{"formula": "second intermediate in the aqueous cleavage of the Si-Si bond of SiH2-SiH2 in the ring SiH2(SiH2)5 (a cluster model of amorphous silicon) by water", "case": "3 further explicit waters, in pure water, associative path; at this point: with the bond broken and a new group on the center", "xc": "ωB97M-V/SMD//B3LYP-D4", "intrinsic atomic orbital partial charge on the central silicon atom [e]": 0.85, "IAO-derived partial atomic charge on the Si being displaced [e]": -0.33, "WBI of the newly formed Si–O bond": 0.71}
{"formula": "cubic Sn₃Y", "xc": "RPBE", "remark": "not checked against measurements", "SF, summed over both spins [Å⁻²]": 31.8, "average Fermi velocity [×10⁵ m/s]": 10.0, "Fermi-level DOS per atom [states/(eV atom)]": 0.590}
{"formula": "amorphous Si3N4 with 4.3 NH2 and 4.3 NH per nm²", "case": "reaction Ru(dmbd)(CO)3 → Ru(dmbd)(CO)2* + CO (Ru(dmbd)(CO)3 = tricarbonyl(2,3-dimethylbutadiene)ruthenium) at a full inhibitor layer of butanal (bound by butanal → C4H8O*; 0.9 per nm²), 1.16 nm² cell, gas at 10 Pa", "xc": "transition-state theory on r2SCAN+rVV10", "remark": "not checked against measurements; a spectator ligand has slipped on or left its metal; from a constrained structure, not a true saddle; its edge-sharing tetrahedra may be unusually reactive; one patch of a glass that a learned potential made; the constraint may raise the top; the slab has a lower form; the true top may be higher; with estimated vibrations", "lg(r_net / s⁻¹) per site, competing pathways excluded, T = 150 °C": -16.0, "lg(r_net / s⁻¹) per site, competing pathways excluded, T = 250 °C": -12.9, "lg(r_net / s⁻¹) per site, competing pathways excluded, T = 350 °C": -10.8}
{"formula": "Ru(tmm)(CO)3 adsorbed on Al-terminated RuAl(100) precovered with 1.9 tmm per nm²", "case": "1.61 nm² cell, tmm: trimethylenemethane", "xc": "rev-vdW-DF2", "remark": "this method missed its lab check on clean surfaces", "E_ads (negative if bound) [eV]": -1.49, "change in adsorption energy relative to the clean surface (positive = weaker binding) [eV]": 0.04}
{"formula": "gaseous GeHFCl", "case": "name: chlorofluorogermyl radical", "xc": "binary-encounter-Bethe (BEB) theory on Hartree-Fock orbitals with an ωB97M-V threshold", "peak electron-impact total ionization cross section (TICS) [Å²]": 7.20}
{"formula": "gas-phase dissociation Rh(EtCp)(C2H4)2 → Rh(EtCp)(C2H4) + C2H4", "xc": "r2SCAN-D4//ωB97X-D3(BJ)", "remark": "not checked against measurements", "0 K bond dissociation energy [eV]": 1.79}
{"formula": "the reaction CH2CH* → CH2C* + H* on Al/Co-terminated CoAl(110)", "xc": "optB88-vdW//rev-vdW-DF2", "remark": "the same calculation in rev-vdW-DF2 missed its lab check", "Ea from the adsorbed reactant [eV]": 0.39}
{"formula": "the reaction SiClF3* → SiF3* + Cl* on Ni-terminated δ-Ni2Si(100) (axes b < a < c)", "xc": "harmonic transition-state theory on RPBE//rev-vdW-DF2", "remark": "the reactant is unbound in this method, so this means little", "log10 kf(200 °C) in s⁻¹": 6.8, "log10 kf(300 °C) in s⁻¹": 7.7, "log10 kf(400 °C) in s⁻¹": 8.4}
{"formula": "(Al, F) co-doped rutile TiO₂ with 1 Al replacing Ti and 1 F replacing O in 8 formula units", "case": "(110) film, biaxial strain η = 0%, minimum-energy configuration among those sampled, Cm space group, ideal rutile coordinates with a ≤ b, single domain, strain-clamped, at 0 K", "xc": "PBEsol", "remark": "the same calculation in r2SCAN+rVV10 missed its lab check; the cell is polar, so this may be a frozen ferroelectric's response; undoped rutile TiO2 comes out much too soft", "lowest principal static k-value": 81.4, "intermediate principal static relative permittivity": 83.5, "largest eigenvalue of the static dielectric tensor": 172}
{"formula": "aqueous conversion of [MoO3(H3SiO4)]⁻ (tetrahedral, singlet, ligand bound by 1 O, protonated at O ×3) to [MoO3(H3SiO4)(H2O)]⁻ (trigonal bipyramidal, singlet, ligand bound by 1 O, protonated at O ×3)", "case": "balanced by liquid water; ligand, in any protonation state: silicate", "xc": "ωB97M-V/SMD//B3LYP-D4 with 12 explicit outer waters and a learned potential's vibrations", "remark": "not checked against measurements; unsure by about 10 kJ/mol", "standard Gibbs free energy change at 25 °C [kJ mol⁻¹]": 1.0}
{"formula": "[Ir(OH)₅(H₂O)]²⁻(aq)", "case": "oct., spin mult. 1", "xc": "ωB97M-V/SMD//B3LYP-D4 with no outer waters", "highest occupied orbital eigenvalue εH [eV]": -7.245, "LUMO energy level (E_LUMO, potentially a diffuse state) [eV]": 0.900, "solvation energy ΔE_solv in implicit solvent [kJ mol⁻¹]": -991.7, "magnitude of the dipole moment with the center of mass as origin [D]": 6.87}
{"formula": "amorphous 1:1:2 indium-gallium-zinc oxide", "case": "O atom (bonded to 1 Ga and 3 Zn at 1.88 to 2.15 Å), defect-free, melt-quenched sample 4", "xc": "HSE06 on r2SCAN geometries", "remark": "such values missed their lab check; a learned potential made the glass", "¹⁷O quadrupolar coupling constant C_Q [MHz]": 2.66}
{"formula": "dissociation of adsorbed CH₂N into HCN* and H* on Si-terminated NiSi₂(111)", "xc": "optB88-vdW//rev-vdW-DF2", "remark": "not checked against measurements", "reaction energy relative to isolated adsorbed species, without coadsorbate interactions [eV]": 0.48}
{"formula": "SnS-type GeS monolayer", "case": "at -2% strain along the zigzag axis with the other axis held, in a form with the polar displacement turned along the zigzag axis, on the polar form's lattice", "xc": "r2SCAN+rVV10", "remark": "not checked against measurements; the gap closes away from the polar form, so it's sensitive to the k-mesh", "total energy with respect to the polar structure [meV per 4-atom cell]": 886.96}
{"formula": "the (211) twin boundary in θ-CuAl2", "xc": "r2SCAN", "distance from the centre of the largest interstitial void to the nearest atomic nucleus [Å]": 2.11}
{"formula": "gas-phase reaction HfCl4(NH3) → HfCl4 + NH3", "xc": "ωB97M(2)//PBE0-D3(BJ)", "remark": "not checked against measurements", "BDE_298 [kJ mol⁻¹]": 96.5}
{"formula": "bare 4H-SiC(11-20)", "case": "surface Si atom (bonded to 3 C; 0.3 Å below the surface's top heavy atom; one of 8 alike)", "xc": "r2SCAN+rVV10", "d_min(Si–C) [Å]": 1.75, "maximum Si–C bond length [Å]": 1.84}
{"formula": "disordered RuO2 layer on Ru(0001), with 3.8 OH per nm² (a model of ruthenium's native oxide)", "case": "butylphosphonic acid adsorbed, 1.57 nm² cell", "xc": "transition-state theory on rev-vdW-DF2//r2SCAN+rVV10", "remark": "not checked against measurements; a lower, reacted state exists; its electronic state is in doubt; one patch of a glass that a learned potential made", "Arrhenius desorption activation energy of the intact molecule at 250 °C [eV]": 1.70, "log10 of the rate coefficient for molecular desorption in s⁻¹ at 150 °C": 0.6, "log10 of the rate coefficient for molecular desorption in s⁻¹ at 250 °C": 4.4, "log10 of the rate coefficient for molecular desorption in s⁻¹ at 350 °C": 7.1, "log10 of the rate coefficient for molecular desorption in s⁻¹ at 450 °C": 8.9}
{"formula": "amorphous In-Ga-Zn oxide (In:Ga:Zn = 5:1:3)", "case": "Zn atom (bonded to 4 O; 2.56 Å from the defect) at an O vacancy holding two H (charge +2; as one H on metal and a hydroxyl; the missing O was bonded to 2 In and 1 Zn; nearest metals In at 2.0 Å, In at 2.1 Å, Zn at 2.3 Å, In at 3.2 Å and Zn at 3.3 Å)", "xc": "r2SCAN", "remark": "such values missed their lab check; a learned potential made the glass; the sign means little, as η is near 1", "⁶⁷Zn quadrupolar coupling constant C_Q [MHz]": -21.7, "EFG asymmetry parameter η": 0.95}
{"formula": "diamond cubic Si", "sg": "Fd-3m", "case": "interstitial Re, charge 0, spin 1/2, about D2 symmetry, nucleus: Si with 4 Si at 2.35 to 2.39 Å and 1 Re at 2.72 Å, 2.72 Å from the atom with the most spin, mean of 2 alike, the lower in isotropic coupling's size of 2 such", "xc": "PBEsol on HSE06 geometries", "remark": "not a gapped ground state in this method; sensitive to the k-mesh", "net spin within the atom's Voronoi cell [electrons]": 0.010}
{"formula": "two H trapped at one O vacancy in amorphous In–Ga–Zn–O with an In:Ga:Zn cation ratio of 3:2:1", "case": "EF = EC, with ½O₂ and ½H₂ as reference states", "xc": "HSE06", "remark": "a learned potential made the glass; not checked against measurements", "std. dev. of formation energy over sites, q = +2 [eV]": 0.41, "std. dev. of formation energy over sites, q = 0 [eV]": 0.36}
{"formula": "a free-standing (001) film of 6 cation layers cut from tetragonal (P42/nmc) Hf0.5Zr0.5O2", "case": "indexed on a 3.6 × 3.6 × 5.2 Å cell, Hf and Zr in alternate planes, with 2 HF taken up on each face per 26 Å² cell", "xc": "r2SCAN+rVV10", "remark": "the same calculation in HSE06 missed its lab check; it may have no barrier to the lower form; sensitive to the arrangement of H; only metastable; the k-mesh can miss a band edge", "ionisation energy I from bulk Ev (mean of top and bottom faces) [eV]": 8.03}
{"formula": "Ta", "sg": "Im3̄m, No. 229", "case": "O–vacancy complex, O coordinated by 5 Ta, vacancy formation energy included, O referenced to gas-phase O₂", "xc": "RPBE on rescaled r2SCAN geometries", "remark": "not checked against measurements", "energy of solution ΔE_sol (ZPE not included) [eV]": -1.32, "solution energy including r2SCAN zero-point energy [eV]": -1.28}
{"formula": "the first transition state in the aqueous cleavage of the Ga-O bond of Ga(OH)2(H2O)-OZn(OH)(H2O)2 (a cluster model of an oxide of In, Ga, Zn or Sn, such as IGZO or ITO) by HF with H3O⁺", "case": "3 further explicit waters, etchant at 1 mol/L, its parts already together, a path on which the metal first binds the new group; at this point: Ga-F forms", "xc": "B3LYP-D4/C-PCM", "d(Ga–O) for the bond to the leaving group [Å]": 1.891, "absolute value of the imaginary frequency [cm-1]": 62, "interatomic distance r(Ga-F) for the developing bond [Å]": 2.965, "angle between the incoming and leaving groups at the reaction center [deg]": 81}